DFT results

According to r2SCAN+D3(BJ), WSe3 (P6/mmm) has a heat of formation of 0.20 eV atom⁻¹.